Simulation summary

We ran r²SCAN+rVV10 on C12H11NO4 (P-1) and found that its C–H nearest-neighbor distance is 1.08 Å, its C–O nearest-neighbor distance is 1.22 Å, its C–N nearest-neighbor distance is 1.37 Å and its NN C–C separation is 1.38 Å.
We ran r²SCAN + spin-orbit coupling on Ti3VSe6 (R-3) and found that its magnetocrystalline anisotropy constant is -0.15 MJ/m³, its E_MCA is -0.20 meV per magnetic atom and its μ₀M_spin is 0.06 T.